With r2SCAN meta-GGA, we obtain for Ta3Rh5 (space group Cmmm) a DOS near E$_{F}$ (about ±0.2 eV) of 0.713 states/eV per atom.

With HSE06 hybrid DFT, we obtain for Hf$_{2}$CTe (space group R$\bar{3}$m, #166) a DOS near E$_{F}$ (about ±0.2 eV) of 0.280 states/eV per atom and an average Fermi velocity of 3.900 10⁵ m/s.